When the (11-20) face of MgZr2N (magnesium zirconium nitride) [R3m] (d_slab = 6.5 Å) is calculated with DFT (r2SCAN), the surface energy is 1.7 J/m². We ran r²SCAN+SOC on the (11-20) surface of BaIrIn2 [R3m] (9.3 Å film) (remark: doubtful: it includes the strain energy of another functional's geometry) and found that its surface energy is 0.8 J/m². We ran DFT (r2SCAN) on the (111) face of Ca2RuH6 (calcium ruthenium hydride) [Fm-3m] (d_slab = 4.1 Å) and found that its surface energy is 0.6 J/m². When the (110) face of Ca2Pd2In3 intermetallic [C2/m] (d_slab = 8.0 Å) is calculated with PET-OMat-S (machine-learned potential), the surface energy is 0.8 J/m².